crystal  space group  functional  bulk modulus K [GPa]
NiZn2Al6  P-62m  MACE-MPA-0 (machine-learned potential)  77
CsNa2TaS4  I-42m  DFT (PBEsol)  22
BeZnTe2  Pmn21  vdW-DF2  42
KHBr2  I4/mcm  DFT (PBEsol)  13
Pd2PtAl  C2/m  DFT (r2SCAN)  203
BiSn3Au3Sb2  P1  MACE-MPA-0 (machine-learned potential)  52
LaGa2  P6/mmm  DFT (PBEsol)  74
Au4Nb  I4/m  SevenNet-l3i5 (machine-learned potential)  149
Pb3ZnSTe3  Amm2  DFT (PBEsol)  36
AlAu6Ag2  Immm  PET-OMAD-S (machine-learned potential)  142
Fe3MnNi4  I4/mmm  DFT-LDA  235
Al4SeS3Cl4  P3m1  rev-vdW-DF2  26